First-principles data

| compound | space group | method | result |
|---|---|---|---|
| AlRh2LaCa | Imm2, orthorhombic | DFT (r2SCAN) | plasma frequency 3.46 eV; rms Fermi velocity 4.40 ×10⁵ m/s; resistivity times mean free path 19.8 ×10⁻¹⁶ Ω m²; lowest plasma frequency 2.51 eV; highest plasma frequency 4.53 eV; resistivity times mean free path along best axis 12.1 ×10⁻¹⁶ Ω m² |
| RhTiZr | Imma, orthorhombic | DFT (r2SCAN) | energy of formation -0.67 eV/atom |
| Sr2PdRhN2 | Pmmm | DFT (r2SCAN) | energy of formation -0.63 eV/atom |
| PtHoAs | P63/mmc, hexagonal | DFT (r2SCAN) | electrons per atom (filled shells, Ho 5d) 2.1; band centre from the Fermi level (filled shells, Ho 5d) -3.31 eV; electrons per atom (filled shells, Pt 5d) 8.9; band centre from the Fermi level (filled shells, Pt 5d) -3.78 eV; electrons per atom (filled shells, As 4s) 1.5; band centre from the Fermi level (filled shells, As 4s) -12.05 eV |
| PdRh5Ti6 | Immm, orthorhombic | DFT (r2SCAN) | energy of formation -0.74 eV/atom |
| C12H18N8O6 | P-1, triclinic | hybrid DFT (HSE06) | calculated band gap 3.98 eV |
| Sc2BaSe4 | Cmcm, orthorhombic | r2SCAN+rVV10 | mean Bader charge (Ba) 1.43 e; mean Bader charge (Sc) 1.81 e; mean Bader charge (Se) -1.26 e |
| Al4RhGe | I41/amd, tetragonal | DFT (r2SCAN) | interband ε2 (3 eV) 23; interband ε2 (5 eV) 9.0 |